Calculated properties

RhZn2Al6 (P-62m) was studied in HISS, where its volume equals 15 Å³/atom.
tetragonal LuTiGa (P4/nmm, No. 129) was studied in r2SCAN+SOC, where its volume equals 20 Å³/atom.
Nb2GaC MAX phase (P63/mmc) was studied in vdW-DF2, where its volume equals 15 Å³/atom.
Within rMS-RPBEl, orthorhombic K2Pd3Se4 (Fmmm, No. 69) is found to have a volume of 29 Å³/atom.